DFT results

C on Zr's site in HfZrO4 (P-1) (an ordered alloy) was studied in DD-RSH-CAM (remark: this charge state isn't settled), where its distance between C and its nearest neighbor O in the -2 charge state equals 1.32 Å and its displacement of C from the lattice site in charge state -2 equals 0.94 Å.
Within r2SCAN, ZrB2 (P6/mmm) (AlB2 prototype, fully relaxed shear in the (11-22)[-1-123] slip system) is found to have an initial shear modulus of 188 GPa.